the reaction NH3* + O* → NH2* + OH* on Ru(10-15) precovered with 8.9 O per nm², 1.35 nm² cell by r2SCAN+rVV10//rev-vdW-DF2 (remark: not checked against measurements; the layer rearranges into a higher form than its reference, and a lower one may exist; the search may have missed a lower arrangement of the layer) => reaction energy at infinite separation of the adsorbed species 0.17 eV
glassy AlF₃, ligand transfer F* + Hhfac → hfac* + HF, which hands hfac to a top Al atom (originally bonded to 5 F), 1.39 nm² surface cell by rev-vdW-DF2//r2SCAN+rVV10 (remark: not checked against measurements; one site of one small amorphous model) => adsorption energy of the reactant in the initial state, negative when bound -1.46 eV, reaction energy with products still adsorbed, relative to the separated reactants 0.10 eV, reaction energy with the surface in its lowest-energy configuration found, separated reactants to separated products -0.27 eV
orthorhombic diruthenium phosphide (No. 62), r²SCAN geometry, b < a < c setting by PBEsol + Boltzmann transport with a constant mean free path (remark: not checked against measurements) => three-axis average of the transverse orbital MR at a field-mean free path product of 100 T nm 2.7 %, three-axis average of the transverse orbital MR at a field-mean free path product of 1000 T nm 62 %, longitudinal orbital MR ratio [ρ(B) − ρ(0)]/ρ(0) at Bℓ = 100 T nm, three-axis mean 1.2 %, longitudinal orbital MR ratio [ρ(B) − ρ(0)]/ρ(0) at Bℓ = 1000 T nm, three-axis mean 20 %
gaseous TaMeCl, name: chloro(methyl)tantalum by B2GP-PLYP-D3(BJ)//ωB97X-D3(BJ) (remark: not checked against measurements; a ground state's spin is unsure) => IP_vert 7.29 eV, ionization energy (adiabatic) 6.93 eV, vertical electron affinity 1.07 eV, AEA 1.23 eV, vertical detachment energy of the anion 1.37 eV